At the DFT (r2SCAN) level, La₂PtIn₃ (space group P6₃/mmc, No. 194) shows a main component Vzz of the EFG tensor at Pt of 0.65 ×10²¹ V/m² and a Pt-site field-gradient asymmetry parameter of 0.00.
At the r²SCAN + spin-orbit coupling level, La₃Mn₂N₆ (space group I4/mmm, No. 139) shows a MAE per unit volume of 0.37 MJ/m³ and a MCA energy of 0.17 meV per magnetic atom.
According to r²SCAN+rVV10 with HSE06 band edges, a trigonal HfTe₂(0001) contact on orthorhombic TlI(010) (remark: this method failed a lab check: a barrier's change between two metals on one substrate) has an n-type Schottky barrier height of 1.66 eV.
According to DFT (r2SCAN), HfPt₂Ga₂ (space group Pmmn, No. 59) has a main component Vzz of the EFG tensor at Hf of -7.97 ×10²¹ V/m², a Hf-site field-gradient asymmetry parameter of 0.17, a Hf quadrupolar coupling constant CQ (absolute value) of 649 MHz and a highest nuclear quadrupole resonance frequency of hafnium of 139 MHz.
According to r²SCAN+rVV10, Ba4Te3 (space group R-3m) has a Ba-5d N(EF) per eV per Ba atom of 0.38, a Te-5s N(EF) per eV per Te atom of 0.001 and a Te-5p N(EF) per eV per Te atom of 0.021.
At the r²SCAN + spin-orbit coupling level, Ta₂Co₃Rh₃ (space group Pmmm, No. 47) shows a Ta orbital magnetic moment (spin quantization axis along c) of -0.013 μ_B and a m_orb(Ta) for M ∥ b of -0.011 μ_B.
According to DFT (r2SCAN), Ba₂NiFe₁₀Sn₂O₂₂ (space group P3̄m1, No. 164) has a mean-field transition temperature TMF of 760 K and a ΘCW of -813 K.
At the DFT (r2SCAN) level, a-Ta₀.₆₆Bi₀.₂₁Si₀.₁₃O₂.₂₂₅ (remark: a learned potential made the glass) shows a DC dielectric constant of 20.232.
According to DFT (r2SCAN), Y₂Fe₂RhIr₂B₄ (space group Fmmm, No. 69) has a main component Vzz of the EFG tensor at Fe of -0.73 ×10²¹ V/m² and a Fe-site field-gradient asymmetry parameter of 0.65.
According to DFT (r2SCAN), TiCoIrPt (space group Pmmm) has a main component Vzz of the EFG tensor at Ir of 13.9 ×10²¹ V/m², an Ir-site field-gradient asymmetry parameter of 0.38, an Ir quadrupolar coupling constant CQ (absolute value) of 275 MHz and a highest nuclear quadrupole resonance frequency of iridium of 141 MHz.
At the r²SCAN+U level, Ba₄NiO₆ (space group R3̄c, No. 167) shows a hole effective mass including the polaron correction of 3.2 mₑ.
At the DFT (r2SCAN) level, FeRh2Pt (space group P4/mmm) shows a Rh-site field-gradient asymmetry parameter of 0.53, a main component Vzz of the EFG tensor at Pt of -2.57 ×10²¹ V/m² and a Pt-site field-gradient asymmetry parameter of 0.00.
According to r²SCAN+rVV10 shifted to the HSE06 gap, Tl₂InTaCl₈ (space group P2/m, No. 10) has an index of refraction at 589 nm of 1.71.
At the DFT (r2SCAN) level, SrIr₂PdGa₄ (space group R3̄m, No. 166) shows a main component Vzz of the EFG tensor at Ir of 1.76 ×10²¹ V/m² and an Ir-site field-gradient asymmetry parameter of 0.00.
At the DFT (r2SCAN) level, Fe₂Pd₈Pt (space group Immm, No. 71) shows a Fe-site field-gradient asymmetry parameter of 0.16, a main component Vzz of the EFG tensor at Pt of -6.17 ×10²¹ V/m² and a Pt-site field-gradient asymmetry parameter of 0.05.
At the DFT (r2SCAN) level, Y3Au2Al3 (space group P-62m) shows a main component Vzz of the EFG tensor at Au of 12.9 ×10²¹ V/m², an Au-site field-gradient asymmetry parameter of 0.00, an Au quadrupolar coupling constant CQ (absolute value) of 171 MHz and a highest nuclear quadrupole resonance frequency of gold of 85.6 MHz.
At the r²SCAN+rVV10 level, Ba₄RhPd (space group C2/c, No. 15) shows a ρλ along the worst axis of 58.8 ×10⁻¹⁶ Ω m².
At the r²SCAN with HSE06 band edges level, fluorine on the oxygen site in La₂OSeF₂ (space group R3̄m, No. 166) (at the chemical potential limit most favorable to the defect) shows a defect formation energy of the +1 charge state for EF at the valence band edge of -2.67 eV.
At the DFT (r2SCAN) level, VCo₂Ir (space group P4/mmm, No. 123) shows a main component Vzz of the EFG tensor at Ir of -8.36 ×10²¹ V/m², an Ir-site field-gradient asymmetry parameter of 0.00, an Ir quadrupolar coupling constant CQ (absolute value) of 165 MHz and a highest nuclear quadrupole resonance frequency of iridium of 82.5 MHz.
At the DFT (r2SCAN) level, RaFeAsO (space group P4/nmm) shows a Ra-6d N(EF) per eV per Ra atom of 0.10, a Fe-3d N(EF) per eV per Fe atom of 0.69, an As-4s N(EF) per eV per As atom of 0.014, an As-4p N(EF) per eV per As atom of 0.084 and an O-2p N(EF) per eV per O atom of 1.67.
At the DFT (r2SCAN) level, MnNiPd6 (space group P4/mmm) shows a ρλ along the worst axis of 9.60 ×10⁻¹⁶ Ω m² and a spin polarization of the current of 46 %.
At the r²SCAN with HSE06 band edges level, chromium on the zinc site in ZnInGaO₄ (space group R3m, No. 160) shows a no-phonon line energy for electron trapping by the defect in charge state +3 of 2.29 eV, a relaxation energy for electron capture in charge state +3 of 0.91 eV, a mean phonon energy ħω for electron capture at q = +3 of 75 meV, a Huang–Rhys factor S (lower bound, electron capture, q = +3) of 12.2, a classical barrier for nonradiative electron capture in the +3 charge state of 0.53 eV and a PL peak position for radiative electron capture by the +3 charge state of 1.39 eV.
According to HSE06 + spin-orbit coupling, holes in BiAsTe3 (space group P21/m) has a thermoelectric power at 900 K and a carrier density of 1e+19 cm⁻³ of -6 μV/K.
According to r²SCAN+rVV10, Ba₃La₂PuTe₆ (space group C2/m, No. 12) has a mean Bader effective charge QB of Ba of 1.30 e, a mean Bader effective charge QB of La of 1.61 e, a mean Bader effective charge QB of Pu of 1.39 e and a mean Bader effective charge QB of Te of -1.42 e.
According to DFT (r2SCAN), 197Au Mössbauer spectroscopy of La₃AgAu₂ (space group P4/mmm, No. 123) has an electric quadrupole splitting at the gold nucleus of -0.15 mm/s, a main component Vzz of the EFG tensor at Au of -1.40 ×10²¹ V/m² and an Au-site field-gradient asymmetry parameter of 0.00.
According to r²SCAN + spin-orbit coupling, FeCrO₂F₂ (space group Pmm2, No. 25) has an orbital moment μL of Fe for spins parallel to the a axis of 0.017 μ_B, an orbital moment per Fe atom for M ∥ [0 0.82 1] of 0.015 μ_B and an orbital moment per Cr atom for M ∥ [0 0.82 1] of -0.025 μ_B.
At the r²SCAN + spin-orbit coupling level, Zr6MnFe5 (space group Immm) shows a MAE per unit volume of 0.014 MJ/m³ and a MCA energy of 0.0030 meV per magnetic atom.
According to DFT (r2SCAN), 197Au Mössbauer spectroscopy of CrRh₄AuGa₂ (space group P4/mmm, No. 123) has an electric quadrupole splitting at the gold nucleus of -0.73 mm/s, a main component Vzz of the EFG tensor at Au of -6.91 ×10²¹ V/m² and an Au-site field-gradient asymmetry parameter of 0.00.
According to r²SCAN + spin-orbit coupling, Sc₄CoIr₂ (space group R3̄m, No. 166) has a MAE per unit volume of 1.94 MJ/m³.
At the HSE06 + spin-orbit coupling level, SrMg₅Sb₄ (space group P3̄m1, No. 164) shows a Seebeck coefficient along a at zero doping and T = 600 K of -473 μV/K, an undoped c-axis Seebeck coefficient at 600 K of 498 μV/K and an undoped c-axis Seebeck coefficient at 900 K of 352 μV/K.
According to DD-RSH-CAM, sulfur on the phosphorus site in CaIn₂P₂ (space group P6₃/mmc, No. 194) (remark: further charges may be stable) has an E(+1/-1) - E_VBM of 0.99 eV and an E_CBM - E(+1/-1) of 0.19 eV.
At the r²SCAN shifted to the HSE06 gap level, LiRhF₆ (space group R3̄, No. 148) shows a direct contribution to the absorption coefficient at 589 nm of 34 per μm.